According to PET-MAD-S 1.6 (machine-learned potential), TaPd [P4/nmm, #129] (ε_biax = +1.5% in the (001) plane) has an energy difference ΔE with respect to the unstrained lattice of 5.805 meV/atom and an average in-plane stress (σxx + σyy)/2 (tensile > 0) of 3.650 GPa.

According to PET-MAD-S 1.6 (machine-learned potential), TaW3Cu2 [Cmmm, #65] (uniaxially strained by +3% along [010], zero transverse strain) has an energy difference ΔE with respect to the unstrained lattice of 13.10 meV/atom and a uniaxial stress (tension positive) of 9.193 GPa.

At the MACE-MPA-0 (machine-learned potential) level, VW2Si6 [Immm, #71] (uniaxially strained by +1.6% along [100], zero transverse strain) shows an energy difference ΔE with respect to the unstrained lattice of 4.901 meV/atom and a uniaxial stress (tension positive) of 7.255 GPa.

At the PET-OMat-S (machine-learned potential) level, RuCo2CuAl4 [I4/mmm, #139] (ε_biax = +1.5% in the (001) plane) shows an energy difference ΔE with respect to the unstrained lattice of 3.073 meV/atom and an average in-plane stress (σxx + σyy)/2 (tensile > 0) of 2.522 GPa.

According to DFT-PBEsol, Cd6S2Se3Te [Pm] (+1.6% uniaxial strain along [001]) has an energy difference ΔE with respect to the unstrained lattice of 1.201 meV/atom and a uniaxial stress (tension positive) of 0.968 GPa.

According to MACE-MPA-0 (machine-learned potential), Cs2LiYI6 [Fm-3m, #225] (under uniaxial strain of -1% in the [110] direction) has an energy difference ΔE with respect to the unstrained lattice of 0.210 meV/atom and a uniaxial stress (tension positive) of -0.160 GPa.

At the SevenNet-0 (machine-learned potential) level, Ti2TaNbCo12 [P4/mmm] (-1.6% uniaxial strain along [100]) shows an energy difference ΔE with respect to the unstrained lattice of 0.762 meV/atom and a uniaxial stress (tension positive) of -1.243 GPa.

According to SCAN+rVV10, GaAlSe2 [I4/mcm] (+1.5% biaxial strain in the (001) plane, other dimensions held) has an energy difference ΔE with respect to the unstrained lattice of 1.870 meV/atom and an average in-plane stress (σxx + σyy)/2 (tensile > 0) of 1.014 GPa.

According to DFT (r2SCAN), Pb2Sn2SeS3 [Cmmm, #65] (under uniaxial strain of -0.5% in the [001] direction) has an energy difference ΔE with respect to the unstrained lattice of 0.132 meV/atom and a uniaxial stress (tension positive) of -0.322 GPa.

At the MACE-MPA-0 (machine-learned potential) level, rhombohedral BiAlO3 [R3c] (+2% biaxial strain in the (10-10) plane, other dimensions held) shows an energy difference ΔE with respect to the unstrained lattice of 7.291 meV/atom and an average in-plane stress (σxx + σyy)/2 (tensile > 0) of 4.761 GPa.

At the MACE-MPA-0 (machine-learned potential) level, BeZnSeTe [Pmm2, #25] (-3% (010) biaxial strain, out-of-plane dimension fixed) shows an energy difference ΔE with respect to the unstrained lattice of 20.03 meV/atom and an average in-plane stress (σxx + σyy)/2 (tensile > 0) of -4.818 GPa.

According to DFT-PBEsol, stannite Cu2CdGeTe4 (under uniaxial strain of +1% in the [001] direction) has an energy difference ΔE with respect to the unstrained lattice of 0.300 meV/atom and a uniaxial stress (tension positive) of 0.370 GPa.